Computed values

We ran rev-vdW-DF2 on subsurface Si interstitial in Pt(111) (2.1 Si atoms/nm², most stable site up to 2.15 Å deep) (remark: metastable, as a structure with a displaced host atom lies lower) and found that its Δz of Si from the topmost clean-surface atoms (positive outward) is -0.64 Å, its nearest-neighbor Si–Pt distance is 2.27 Å and its net charge on silicon (Bader partitioning) is 1.99 e.